With r²SCAN molecular dynamics, we obtain for the recoil ejection of OH from the surface of monoclinic ZrO₂(001) hydroxylated with 7.5 bridging OH/nm² (OH launched as a whole with 7.275 eV along the outward normal, its O having 2 bonds to surface Zr and lying 0.48 Å below the outermost atom, 1.07 nm² surface cell, T = 0 K, single trajectory) a peak force opposing OH ejection of 3.07 eV/Å, an increase in OH height at maximum force F_max of 0.80 Å, a θ of ejected OH (from the normal, on clearing the surface) of 20 °, an E_∥ of OH as it clears the surface of 0.14 eV, a kinetic energy of OH in its center-of-mass frame as it clears the surface of 0.06 eV and a kinetic energy of the substrate when the OH group clears the surface of 0.53 eV.